Zr3Zn4Se [No. 140], N substitutional on Se, site fraction 1/4 / DFT-HSE06 / D(E) averaged from about 0.4 eV below to about 0.4 eV above EF 0.386 states/eV per atom
Hf4InN [P2/m], Sn substituting for Hf (site 3 of 5), 12.5% Sn / v2-sregTM (remark: doubtful: the average over energy may be far from the value at the Fermi level itself, and can even change the other way) / D(E) averaged from about 0.4 eV below to about 0.4 eV above EF 0.534 states/eV per atom